DFT results

- Rh-Cu compound Rh8Cu [I4/mmm, no. 139]: SevenNet-l3i5 (machine-learned potential) (remark: without LO-TO splitting) highest-frequency Γ mode without LO–TO splitting 200 cm⁻¹
- CsAg2TlSe2 (cesium silver thallium selenide) [P-3m1, no. 164]: GAM (remark: without LO-TO splitting) highest-frequency Γ mode without LO–TO splitting 109 cm⁻¹
- CrTi3C2N2 [P-6m2, no. 187]: MACE-MPA-0 (machine-learned potential) (remark: without LO-TO splitting) highest-frequency Γ mode without LO–TO splitting 605 cm⁻¹
- Sc-Zn-In compound Sc3Zn2In [P4/mmm, no. 123]: DFT (PBEsol) (remark: without LO-TO splitting) highest-frequency Γ mode without LO–TO splitting 220 cm⁻¹